Computed values

2H-MoSe2 (P63/mmc), As on Mo's site by HSE (remark: this method missed its lab check on levels) => ZPL energy for electron capture by the 0 charge state 0.82 eV, Franck–Condon shift for electron capture at charge 0 0.02 eV, peak emission energy E_em for electron capture at charge 0 (if radiative) 0.80 eV, FWHM at room temperature of the luminescence from electron capture by a centre of charge 0 0.08 eV
yttrium aluminum garnet (Y3Al5O12), As_O by DD-RSH-CAM (remark: this method missed its lab check on levels) => ZPL for capture of a valence-band hole (initial charge state -1) 5.09 eV, reorganization energy for hole capture by the q = -1 defect 1.06 eV, average phonon energy for hole capture in charge state -1 68 meV, lower-bound Huang-Rhys factor for capture of a hole by the defect with charge -1 15.7, classical hole capture barrier (q = -1) 3.81 eV, photoluminescence peak energy for radiative recombination of a valence-band hole with the defect in charge state -1 4.03 eV
Pb2ZrTiO6 (lead zirconate titanate 50/50) (R3m, No. 160), N_i by DD-RSH-CAM (remark: a lower state may be missing; this method missed its lab check on levels) => ZPL energy for electron capture by the 0 charge state 2.26 eV, Franck–Condon shift for electron capture at charge 0 1.16 eV, average phonon energy for electron capture in charge state 0 74 meV, classical electron capture barrier for charge state 0 0.26 eV, peak emission energy E_em for electron capture at charge 0 (if radiative) 1.10 eV, FWHM at room temperature of the luminescence from electron capture by a centre of charge 0 0.73 eV
zinc-blende cadmium(II) sulfide, Ti_Cd by DD-RSH-CAM (remark: this method missed its lab check on levels) => ZPL energy for electron capture by the +2 charge state 1.83 eV, Franck–Condon shift for electron capture at charge +2 0.60 eV, average phonon energy for electron capture in charge state +2 40 meV, lower limit of the Huang-Rhys parameter for electron capture at q = +2 15.0, classical electron capture barrier for charge state +2 0.62 eV, peak emission energy E_em for electron capture at charge +2 (if radiative) 1.22 eV
anosovite-type tritantalum pentanitride, Cr_i by HSE (remark: a lower state may be missing; this method missed its lab check on levels) => ZPL energy for electron capture by the +3 charge state 1.41 eV, Franck–Condon shift for electron capture at charge +3 0.95 eV, average phonon energy for electron capture in charge state +3 52 meV, lower limit of the Huang-Rhys parameter for electron capture at q = +3 18.2, classical electron capture barrier for charge state +3 0.06 eV
3C-gallium(III) phosphide, Ru_i by HSE (remark: a lower state may be missing; this method missed its lab check on levels) => ZPL energy for electron capture by the +1 charge state 1.31 eV, Franck–Condon shift for electron capture at charge +1 0.21 eV, average phonon energy for electron capture in charge state +1 28 meV, lower limit of the Huang-Rhys parameter for electron capture at q = +1 7.4, classical electron capture barrier for charge state +1 1.48 eV, peak emission energy E_em for electron capture at charge +1 (if radiative) 1.10 eV
zinc-blende carborundum, Ba_Si by r2SCAN with HSE06 band edges => ZPL energy for electron capture by the +2 charge state 1.25 eV, Franck–Condon shift for electron capture at charge +2 0.41 eV, average phonon energy for electron capture in charge state +2 67 meV, lower limit of the Huang-Rhys parameter for electron capture at q = +2 6.1, classical electron capture barrier for charge state +2 0.43 eV, FWHM at room temperature of the luminescence from electron capture by a centre of charge +2 0.42 eV
CuAu-ordered GaAlAs2 (P-4m2), Ag on Ga's site, an ordered alloy by HSE => ZPL energy for electron capture by the -1 charge state 1.04 eV, Franck–Condon shift for electron capture at charge -1 0.13 eV, average phonon energy for electron capture in charge state -1 32 meV, lower limit of the Huang-Rhys parameter for electron capture at q = -1 4.1, classical electron capture barrier for charge state -1 1.57 eV, peak emission energy E_em for electron capture at charge -1 (if radiative) 0.91 eV
tetragonal lead titanium oxide, As_Pb by HSE (remark: this method missed its lab check on levels) => ZPL for capture of a valence-band hole (initial charge state 0) 2.77 eV, reorganization energy for hole capture by the q = 0 defect 0.90 eV, average phonon energy for hole capture in charge state 0 76 meV, lower-bound Huang-Rhys factor for capture of a hole by the defect with charge 0 11.9, classical hole capture barrier (q = 0) 0.97 eV, photoluminescence peak energy for radiative recombination of a valence-band hole with the defect in charge state 0 1.87 eV
h-boron nitride, F_i by HSE (remark: a lower state may be missing; this method missed its lab check on levels) => ZPL energy for electron capture by the 0 charge state 4.65 eV, Franck–Condon shift for electron capture at charge 0 0.89 eV, average phonon energy for electron capture in charge state 0 117 meV, classical electron capture barrier for charge state 0 3.99 eV, peak emission energy E_em for electron capture at charge 0 (if radiative) 3.76 eV, FWHM at room temperature of the luminescence from electron capture by a centre of charge 0 0.77 eV
monoclinic arsenic(III) telluride, Sn_As, Wyckoff letter i, multiplicity 4, bonded to 6 Te, mean bond length 2.87 Å by r2SCAN+rVV10 with HSE06 band edges (remark: a charge may not be stable; this method missed its lab check on levels) => ZPL for capture of a valence-band hole (initial charge state -1) 0.49 eV, reorganization energy for hole capture by the q = -1 defect 0.09 eV, emission linewidth at room temperature for hole capture by the -1 charge state 0.16 eV
wurtzite zinc(II) oxide (P6_3mc, No. 186), Au_i by DD-RSH-CAM (remark: a lower state may be missing; a charge may not be stable; this method missed its lab check on levels) => ZPL energy for electron capture by the +2 charge state 3.35 eV, Franck–Condon shift for electron capture at charge +2 0.96 eV, average phonon energy for electron capture in charge state +2 49 meV, lower limit of the Huang-Rhys parameter for electron capture at q = +2 19.7, classical electron capture barrier for charge state +2 1.49 eV, peak emission energy E_em for electron capture at charge +2 (if radiative) 2.39 eV